Computed values

We ran r²SCAN on the (103) surface of InBN2 (I-42d) (remark: may be polar) and found that its specific surface energy is 1.50 J m-2.
When the (100) surface of ZrGaY₄S₄ (I4/m, no. 87) is calculated with PBEsol, the specific surface energy is 0.98 J m-2.
When the (111) surface of ScCoSb (F-43m) is calculated with r²SCAN, the specific surface energy is 1.32 J m-2.
When the (131) surface of GaLaSb₂ (C222₁, no. 20) is calculated with r2SCAN+rVV10, the specific surface energy is 0.78 J m-2.
We ran r²SCAN on the (110) surface of ZrHf₂Sc₂Ge₃ (Cmcm, no. 63) and found that its specific surface energy is 1.72 J m-2.
When the (311) surface of monoclinic bismuth titanate is calculated with r²SCAN, the specific surface energy is 0.93 J m-2.
We ran r²SCAN on the (210) surface of Nb₂KRbO₆ (P4mm, no. 99) and found that its specific surface energy is 0.75 J m-2.
When the (10-11) surface of Pb₃Ca₂Sr₃ (P6₃/mcm, no. 193) is calculated with r²SCAN, the specific surface energy is 0.58 J m-2.
When the (110) surface of Au₄CuCs (Cmmm, no. 65) is calculated with r²SCAN, the specific surface energy is 0.53 J m-2.
We ran r²SCAN on the (001) surface of Al₅Re₃Sm₄ (P2₁/m, no. 11) and found that its specific surface energy is 1.55 J m-2.
When the (111) surface of MoTaB₂ (Amm2, no. 38) is calculated with r²SCAN, the specific surface energy is 2.84 J m-2.
We ran r2SCAN+rVV10 on the (041) surface of thallium perrhenate (TlReO₄) (Pbcn, no. 60) (remark: perhaps lowered by a distortion) and found that its specific surface energy is 0.25 J m-2.
We ran r2SCAN+rVV10 on the (100) surface of Hg₅K₁₆Te₈ (P4/mmm, no. 123) (remark: may be polar) and found that its specific surface energy is 0.33 J m-2.
When the (10-12) surface of MgNb2O6 (P-3) is calculated with r²SCAN (remark: perhaps lowered by a distortion), the specific surface energy is 0.71 J m-2.
We ran r²SCAN on the (100) surface of spinel zinc gallate (differently terminated) (remark: may be polar) and found that its specific surface energy is 1.89 J m-2.
When the (112) surface of chalcopyrite ZnSnN2 (I-42d) is calculated with r²SCAN (remark: may be polar), the specific surface energy is 1.99 J m-2.
We ran r2SCAN+rVV10 on the (10-1) surface of Al₈In₁₀ZnSiP₂₀ (P1, no. 1) and found that its specific surface energy is 1.20 J m-2.
When the (112) surface of titanium diantimonide (TiSb₂) (I4/mcm, no. 140) is calculated with r²SCAN, the specific surface energy is 0.84 J m-2.
We ran r²SCAN on the (0001) surface of Ac₂B₁₅ (R-3m, no. 166) and found that its specific surface energy is 1.69 J m-2.
When the (100) surface of FeCoP (F-43m) is calculated with r²SCAN, the specific surface energy is 1.52 J m-2.
We ran r2SCAN+rVV10 on the (011) surface of Mo₂VN₅ (Cmcm, no. 63) and found that its specific surface energy is 0.88 J m-2.
We ran r²SCAN on the (010) surface of CdSnO₄H₂ (Cm, no. 8) and found that its specific surface energy is 1.31 J m-2.
We ran r²SCAN on the (112) surface of GaZn₂Ta (P4/mmm, no. 123) and found that its specific surface energy is 1.81 J m-2.
When the (10-13) surface of thallium(III) sulfide (Tl₂S₃) (P3m1, no. 156) is calculated with r²SCAN (remark: perhaps lowered by a distortion), the specific surface energy is 0.11 J m-2.
We ran r²SCAN on the (102) surface of Be2GaGeSiN5 (P21) and found that its specific surface energy is 2.22 J m-2.
We ran r²SCAN on the (0001) surface of Ti8Si3N10 (R3m) and found that its specific surface energy is 0.04 J m-2.
When the (110) surface of Zn₂NiTi (Fm-3m, no. 225) (NSP calculation) is calculated with r²SCAN, the specific surface energy is 1.76 J m-2.
We ran r²SCAN on the (110) surface of Y2Po2O7 (Fd-3m) (remark: perhaps lowered by a distortion) and found that its specific surface energy is 0.68 J m-2.
We ran r²SCAN on the (110) surface of LiMg2AlO4 (Pmc21) and found that its specific surface energy is 1.50 J m-2.
We ran r²SCAN on the (111) surface of Ca3SbN (Cmcm) and found that its specific surface energy is 0.58 J m-2.
We ran r²SCAN on the (100) surface of BaSrBiTaO6 (Pc) and found that its specific surface energy is 0.75 J m-2.
When the (001) surface of Al₉Mn₃Y₂ (Cmcm, no. 63) is calculated with r²SCAN, the specific surface energy is 1.42 J m-2.